Computed values

r2SCAN-D4//ωB97X-D3(BJ) predicts that the gas-phase protolysis Pt(CH3)3Cp + CH3C(O)OH → Pt(CH3C(O)O)(CH3)2Cp + CH4 (remark: the same calculation in ωB97M-V missed its lab check on activation energies) has an enthalpy of activation at 298 K (singlet pathway, from separated reactants) of 89.7 kJ mol⁻¹.

DFT (PBEsol) gives Dy-doped zinc-blende AlN (25% of cations replaced) (no applied stress, one SQS realization with cell contents Al$_{36}$Dy$_{12}$N$_{48}$) (remark: not checked against measurements) a unit-cell parameter a of 4.585 Å.

DD-r2SCAN gives the complex formed by Al-site Ga and Al-site Y in corundum (aluminum(III) oxide) (charge-state-specific ground-state geometry) (remark: not checked against measurements) a relaxation volume of the defect with charge +1, electron chemical potential at the VBM of 16.9 Å3 and a ΔV$_{rel}$ (q = +1, E$_{F}$ = E$_{C}$) of 24.9 Å3.

DD-r2SCAN gives Al-site Cr in rhombohedral perovskite lanthanum aluminium oxide (charge-state-specific ground-state geometry) (remark: rough, as the host's stress is far from linear; the supercell may bias an open shell's anisotropy; not checked against measurements) a lowest eigenvalue of the elastic dipole tensor in charge state +1, with the Fermi level at the VBM (positive for lattice expansion) of 1.2 eV, an intermediate principal component of the defect elastic dipole in charge state +1, Fermi energy at the valence-band maximum, positive for a defect that expands the host of 2.5 eV and a highest elastic dipole principal value for the defect with charge +1, Fermi level at the top of the valence band (expansion positive) of 3.7 eV.